First-principles data

Compound	Symmetry	Functional	Formation enthalpy [eV/atom]
Y2Co3Al9	Cmcm, #63	r²SCAN	-0.53